Within transition-state theory on r2SCAN+rVV10, the reaction Mo(CO)6 → Mo(CO)5* + CO* at a full inhibitor layer of hexafluoroacetylacetone (enol) (bound by Hhfac → C5HO2F6* + ½ H2; 2.8 per nm²) on bare TiN(100) slab (1.78 nm² cell, gas at 10 Pa) (remark: not checked against measurements; from a constrained structure, not a true saddle; its electronic state is in doubt; with estimated vibrations) is found to have a log10 of the first-order pre-exponential factor for reaction of the adsorbed species in s⁻¹ at 250 °C of 10.6 and a log10 of the forward rate constant from the adsorbed state (s⁻¹) at 250 °C of -34.4.

The reaction MoCp2H2 → MoH(C5H5)2* + H* (MoCp2H2 = bis(cyclopentadienyl)dihydridomolybdenum) at a full inhibitor layer of aniline (bound by aniline → C6H6N* + ½ H2; 2.7 per nm²), less one molecule per cell, on bare W(110) surface (1.48 nm² cell, gas at 10 Pa) was studied in transition-state theory on optB88-vdW//r2SCAN+rVV10 (remark: not checked against measurements; from a constrained structure, not a true saddle; with estimated vibrations), where its Arrhenius activation energy of the reaction from the adsorbed state at 250 °C equals 0.65 eV, its log10 of the forward rate constant from the adsorbed state (s⁻¹) at 250 °C equals 6.8 and its log10 of the reactive sticking probability at 250 °C equals 0.0.